First-principles data

Calculations on Al on Y's site next to Ca on Y's site in cubic Y2O3 (Ia-3) (charge -1, on the Y site with 6 O at 2.25 to 2.33 Å) with DFT (r2SCAN) (remark: such values missed their lab check) yield an O 1s binding energy shift relative to defect-free bulk in the initial-state approximation (single atom 1.1 Å from the defect centre) of -0.43 eV, an initial-state O 1s core-level binding-energy shift relative to the perfect crystal (single atom 2.7 Å from the defect center, lower value of the 2 inequivalent sites at that distance) of -0.49 eV, a mean O 1s BE shift vs. defect-free bulk in the initial-state approximation (2 atoms 2.7 Å from the defect centre, higher-valued of 2 groups at this distance) of -0.06 eV, an initial-state O 1s core-level binding-energy shift relative to the perfect crystal (single atom 3.0 Å from the defect center, lower value of the 2 inequivalent sites at that distance) of -0.54 eV, an initial-state ΔEB(O 1s) w.r.t. perfect crystal (one atom at r = 3.0 Å from defect center, higher-valued of 2 site types at this r) of -0.45 eV and an O 1s binding energy shift relative to defect-free bulk in the initial-state approximation (single atom 3.3 Å from the defect centre) of -0.72 eV.